First-principles data

Within HSE, NaTlPbO$_2$ [P2$_1$/m] is found to have a calculated smallest direct gap of 2.46 eV.
In experiments on Cs2Te (Pnma), the band gap is 3.2 eV (p-type). cesium telluride [Fm-3m] was studied in HSE, where its calculated smallest direct gap equals 3.10 eV.
MnMo$_2$O$_4$ [P2/m] was studied in r²SCAN+U, where its calculated smallest direct gap equals 2.34 eV.
Within HSE, Li$_3$AgI$_4$ [Pmn2$_1$] is found to have a calculated smallest direct gap of 4.44 eV.
Within HSE, Cs$_3$Mg$_2$ZnBi$_3$ [Pmmn] is found to have a calculated smallest direct gap of 0.71 eV.
Measurements on ZrO2 (P42/nmc) find a density of 6.1 g/cm³ (tetragonal). Measurements on ZrO2 (tetragonal, P42/nmc) find a smallest direct gap of 5.87 eV (film, nanostructure, 5 nm layers in Al2O3 nanolaminate, Al2O3 absorption subtracted, optical transmission and reflection). tetragonal zirconium dioxide was studied in HSE, where its calculated smallest direct gap equals 5.83 eV, its calculated density equals 6.11 g cm⁻³ and its energy relative to competing phases equals 33 meV per atom.
Within HSE, AlPO4 [P-1] is found to have a calculated smallest direct gap of 7.55 eV.
LuAuS$_2$ [R-3m] was studied in HSE, where its calculated smallest direct gap equals 3.59 eV.
VMoF6 [P4/mmm] was studied in r²SCAN+U+rVV10, where its calculated smallest direct gap equals 1.78 eV.
Within HSE, Ba3SrCa2Mo2O12 [P-4m2] is found to have a calculated smallest direct gap of 3.44 eV.
Pd$_3$BrCl$_5$ [Cm] was studied in HSE, where its calculated smallest direct gap equals 2.31 eV.
sodium orthovanadate [R3m] was studied in r²SCAN+rVV10, where its calculated smallest direct gap equals 3.83 eV.